Q: What does DFT-HSE06 give for monoclinic SnHgAg2Se2S2 (C2) (remark: with a line 95% as strong at 326 cm⁻¹)?
A: The frequency of the strongest infrared line in HSE06 is 218 cm⁻¹.

Q: What does DFT-HSE06 give for AgCd2GaS4 (Cm) (remark: with a line 99% as strong at 197 cm⁻¹)?
A: The frequency of the strongest infrared line in HSE06 is 227 cm⁻¹.

Task: estimate the DFT-HSE06 result for monoclinic Fe5Cu2Li5O12 (C2) (remark: with a line 93% as strong at 341 cm⁻¹).
Answer: frequency of the strongest infrared line in HSE06 388 cm⁻¹

Task: estimate the DFT-HSE06 result for monoclinic TaMnLaSrO6 (Pc).
Answer: frequency of the strongest infrared line in HSE06 320 cm⁻¹, strength of the strongest infrared line in HSE06 959 km/mol per formula unit, strength per volume of all the infrared lines in HSE06 75.67 km/mol per Å³, share of the strongest infrared line in the strength of all, in HSE06 10 % and highest vibration at Γ, without the longitudinal shift, in HSE06 771 cm⁻¹

Q: What does DFT-HSE06 give for triclinic SnZnCu2Te3Se (P1) (remark: with a line 88% as strong at 167 cm⁻¹)?
A: The frequency of the strongest infrared line in HSE06 is 194 cm⁻¹.

Q: What does DFT-HSE06 give for rhombohedral BiErO3 (R3c) (remark: with a line 93% as strong at 249 cm⁻¹)?
A: The frequency of the strongest infrared line in HSE06 is 342 cm⁻¹.

Q: What does DFT-HSE06 give for popovite (Cu5O10As2) (remark: with a line 94% as strong at 810 cm⁻¹)?
A: The frequency of the strongest infrared line in HSE06 is 482 cm⁻¹.

Q: What does DFT-HSE06 give for monoclinic ZnCu2SiTeS3 (Cm) (remark: with a line 94% as strong at 498 cm⁻¹)?
A: The frequency of the strongest infrared line in HSE06 is 464 cm⁻¹.

Task: estimate the DFT-HSE06 result for BiScO3 (C2/c) (remark: with a line 93% as strong at 288 cm⁻¹).
Answer: frequency of the strongest infrared line in HSE06 343 cm⁻¹